r²SCAN predicts that C15 LuFe2 (Fd-3m) has a reflectance (450 nm) of 52 %, a reflectance (550 nm) of 60 %, a reflectance (633 nm) of 60 % and a reflectance (650 nm) of 60 %.
r²SCAN predicts that Ca₇H₁₂I₂ (P-6) has a hole mass (in the ab plane) of 3.1 m_e and a hole mass (along c) of 1.1 m_e.
HSE predicts that Sr2NH (Fd-3m) has a computed band gap of 2.51 eV.
r²SCAN predicts that Sn₃IrY₄ (Pmm2) (remark: metallic, and in good metals electrons carry most of the heat) has a bulk over shear modulus of 2.20, a longitudinal sound speed of 4.11 km/s, a transverse sound speed of 2.19 km/s, a mean sound speed of 2.44 km/s, a Debye temperature of 245 K and a minimum lattice thermal conductivity of 0.54 W/(m K).